First-principles data

formula; case; functional; remark; pseudocubic short-axis length [Å]; intermediate pseudocubic lattice parameter [Å]; long-axis lattice parameter of the pseudocubic cell [Å]
antipolar orthorhombic (Pbca) ZrO2 with Mg on 3.12% of the cation sites and compensating vacancies on 1.56% of the O sites; clamped to the polar phase's (001) plane at 0% biaxial strain, in its own lowest orientation, one quasi-random Zr31MgO63 cell; GGA-PBEsol; not checked against measurements; 5.029; 5.049; 5.248
t-phase Hf0.5Zr0.5O2 (P42/nmc) with 12.5% Gd (cation-site basis) and 3.12% compensating O vacancies (O-site basis); stress-free, one quasi-random Hf14Zr14Gd4O62 cell; LDA; "not checked against measurements; the tetragonal cell is distorted, and is tetragonal only on average; nearer to cubic than to tetragonal"; 5.074; 5.082; 5.085
nonpolar orthorhombic Pbcn polymorph of HfO2 at an Ce cation fraction of 6.25%; clamped to the polar phase's (001) plane at -3% biaxial strain, in its own lowest orientation, one quasi-random Hf30Ce2O64 cell; r²SCAN; not checked against measurements; 4.906; 5.110; 5.818
tetragonal (P42/nmc) ZrO2 with Ba on 3.12% of the cation sites and compensating vacancies on 1.56% of the O sites; clamped to the polar phase's (111) plane at -3% biaxial strain, in its own lowest orientation, one quasi-random Zr31BaO63 cell; r²SCAN+rVV10; "not checked against measurements; the tetragonal cell is distorted, and is tetragonal only on average"; 5.130; 5.136; 5.283
monoclinic (P21/c) HfO2 with Si on 6.25% of the cation sites and uncompensated vacancies on 3.12% of the O sites; stress-free, one quasi-random Hf30Si2O62 cell; HSE06; not checked against measurements; 5.117; 5.129; 5.322
O-deficient, Pb-doped monoclinic ZrO2 (P21/c), 9.38% of cation sites holding Pb and 4.69% of O sites empty for charge neutrality; stress-free, one quasi-random Zr29Pb3O61 cell; GGA-PBEsol; not checked against measurements; 5.091; 5.262; 5.305
tetragonal P42/nmc phase of ZrO2 with 3.12% of the O sublattice left vacant without charge compensation; clamped to the polar phase's (111) plane at +2% biaxial strain, in its own lowest orientation, Zr32O62 cell; LDA; not checked against measurements; 5.061; 5.062; 5.160
tetragonal P42/nmc HfO2 with Ce substituting 18.8% of the cations; stress-free, one quasi-random Hf26Ce6O64 cell; r²SCAN; the tetragonal cell is distorted, and is tetragonal only on average; 5.158; 5.159; 5.226
non-polar orthorhombic (Pbcn) HfO2 with La on 3.12% of the cation sites and Ta on 3.12% of the cation sites; stress-free, one quasi-random Hf30LaTaO64 cell; GGA-PBEsol; not checked against measurements; 4.926; 5.209; 5.715
t-phase HfO2 (P42/nmc) with 3.12% Mg (cation-site basis) and 1.56% compensating O vacancies (O-site basis); clamped to the polar phase's (111) plane at -3% biaxial strain, in its own lowest orientation, one quasi-random Hf31MgO63 cell; LDA; "not checked against measurements; the tetragonal cell is distorted, and is tetragonal only on average"; 5.063; 5.068; 5.175
O-deficient, Nd-doped monoclinic HfO2 (P21/c), 6.25% of cation sites holding Nd and 1.56% of O sites empty for charge neutrality; stress-free, one quasi-random Hf30Nd2O63 cell; r²SCAN; not checked against measurements; 5.139; 5.218; 5.312
Hf0.5Zr0.5O2 + 6.25 at.% Y (cation basis), orthorhombic Pbca, antipolar, with 1.56% of O sites empty to balance the dopant charge; clamped to the polar phase's (111) plane at -3% biaxial strain, in its own lowest orientation, one quasi-random Hf15Zr15Y2O63 cell; LDA; not checked against measurements; 4.933; 4.991; 5.145
non-polar Pbcn phase of HfO2 with 3.12% of the cations replaced by Ba and 1.56% of the O sites vacant for charge compensation; clamped to the polar phase's (001) plane at 0% biaxial strain, in its own lowest orientation, one quasi-random Hf31BaO63 cell; r²SCAN+rVV10; not checked against measurements; 5.019; 5.253; 5.607
O-deficient, Fe-doped monoclinic ZrO2 (P21/c), 18.8% of cation sites holding Fe and 4.69% of O sites empty for charge neutrality; stress-free, one quasi-random Zr26Fe6O61 cell; LDA; "not checked against measurements; an electronic state is unsure"; 5.077; 5.108; 5.238
monoclinic Hf0.5Zr0.5O2 (P21/c); clamped to the polar phase's (101) plane at +2% biaxial strain, in its own lowest orientation, one quasi-random Hf16Zr16O64 cell; r²SCAN; not checked against measurements; 5.020; 5.134; 5.152
Sn-doped monoclinic ZrO2 (P21/c) with 3.12% of cation sites doped and uncompensated O vacancies on 1.56% of O sites; stress-free, one quasi-random Zr31SnO63 cell; r²SCAN+rVV10; not checked against measurements; 5.111; 5.242; 5.281
antipolar Pbca ZrO2 with a cation-site Y fraction of 6.25% and O-site vacancy fractions of 1.56% compensating plus 1.56% uncompensated; stress-free, one quasi-random Zr30Y2O62 cell; LDA; not checked against measurements; 5.001; 5.049; 5.216
m-phase HfO2 (P21/c) containing calcium at 6.25% and molybdenum at 6.25% of all cations; stress-free, one quasi-random Hf28Ca2Mo2O64 cell; HSE06; not checked against measurements; 5.132; 5.176; 5.316
t-phase Hf0.5Zr0.5O2 (P42/nmc) with 3.12% Mg (cation-site basis) and 1.56% compensating O vacancies (O-site basis); clamped to the polar phase's (001) plane at +1% biaxial strain, in its own lowest orientation, one quasi-random Zr16Hf15MgO63 cell; LDA; "not checked against measurements; the tetragonal cell is distorted, and is tetragonal only on average"; 4.999; 5.046; 5.240
antipolar orthorhombic (Pbca) HfO2 with Sm on 18.8% of the cation sites and compensating vacancies on 4.69% of the O sites; stress-free, one quasi-random Hf26Sm6O61 cell; r²SCAN+rVV10; "not checked against measurements; a more distorted form of the stress-free antipolar phase is lower"; 5.108; 5.143; 5.242
monoclinic (P21/c) Hf0.5Zr0.5O2 with Al on 3.12% of the cation sites and Ta on 3.12% of the cation sites; stress-free, one quasi-random Hf15Zr15AlTaO64 cell; r²SCAN+rVV10; not checked against measurements; 5.096; 5.178; 5.278
ZrO2 (polar orthorhombic Pca2₁) doped with Gd on 6.25% of the cation sublattice and charge-balanced by vacancies on 1.56% of O sites; clamped to the polar phase's (111) plane at 0% biaxial strain, in its own lowest orientation, one quasi-random Zr30Gd2O63 cell; r²SCAN; not checked against measurements; 5.107; 5.141; 5.290
monoclinic (P21/c) HfO2 with Y on 6.25% of the cation sites and compensating vacancies on 1.56% of the O sites; clamped to the polar phase's (111) plane at +3% biaxial strain, in its own lowest orientation, one quasi-random Hf30Y2O63 cell; r²SCAN; not checked against measurements; 4.997; 5.166; 5.340
defective monoclinic Hf0.5Zr0.5O2 (P21/c) containing non-charge-compensated O vacancies, 3.12% of O sites; clamped to the polar phase's (111) plane at 0% biaxial strain, in its own lowest orientation, one quasi-random Hf16Zr16O62 cell; r²SCAN; "not checked against measurements; the monoclinic phase is strongly distorted"; 5.087; 5.190; 5.398
tetragonal (P42/nmc) ZrO2 with Y on 12.5% of the cation sites and compensating vacancies on 3.12% of the O sites, with the dopants filling adjacent cation planes in turn, normal to the polar phase's a axis; stress-free, Zr28Y4O62 cell; HSE06; "not checked against measurements; the tetragonal cell is distorted, and is tetragonal only on average"; 5.107; 5.136; 5.177
HfO2 + 9.38 at.% Sr (cation basis), orthorhombic Pbca, antipolar, with 4.69% of O sites empty to balance the dopant charge; stress-free, one quasi-random Hf29Sr3O61 cell; LDA; not checked against measurements; 4.982; 5.088; 5.212
tetragonal (P42/nmc) Hf0.5Zr0.5O2 with Sc on 6.25% of the cation sites and compensating vacancies on 1.56% of the O sites; stress-free, one quasi-random Hf15Zr15Sc2O63 cell; GGA-PBEsol; not checked against measurements; 5.056; 5.056; 5.149
tetragonal (P42/nmc) ZrO2 with Al on 6.25% of the cation sites, Y on 6.25% of the cation sites and compensating vacancies on 3.12% of the O sites; stress-free, one quasi-random Zr28Al2Y2O62 cell; r²SCAN; not checked against measurements; 5.091; 5.115; 5.162
t-phase HfO2 (P42/nmc) with 6.25% Al (cation-site basis) and 1.56% compensating O vacancies (O-site basis); clamped to the polar phase's (111) plane at -2% biaxial strain, in its own lowest orientation, one quasi-random Hf30Al2O63 cell; GGA-PBEsol; "not checked against measurements; the tetragonal cell is distorted, and is tetragonal only on average"; 5.031; 5.045; 5.161
monoclinic (P21/c) HfO2 with La on 6.25% of the cation sites, compensating vacancies on 1.56% of the O sites and uncompensated vacancies on 1.56% of the O sites; stress-free, one quasi-random Hf30La2O62 cell; r²SCAN+rVV10; not checked against measurements; 5.102; 5.215; 5.270
monoclinic (P21/c) ZrO2 with Y on 12.5% of the cation sites and compensating vacancies on 3.12% of the O sites; stress-free, one quasi-random Zr28Y4O62 cell; LDA; -; 5.134; 5.187; 5.274
tetragonal (P42/nmc) ZrO2 with Gd on 6.25% of the cation sites, Si on 3.12% of the cation sites and compensating vacancies on 1.56% of the O sites; stress-free, one quasi-random Zr29Gd2SiO63 cell; r²SCAN+rVV10; not checked against measurements; 5.104; 5.104; 5.172